Simulation summary

SG4 run on monoclinic Cu2ZnIn2Se2S3 (space group Cm) (remark: doubtful: it includes the strain energy of another functional's geometry) finished: energy relative to the composition-weighted average of Cu2ZnIn2Se5 and Cu2ZnIn2S5 in their Cm forms = 6.807 meV/atom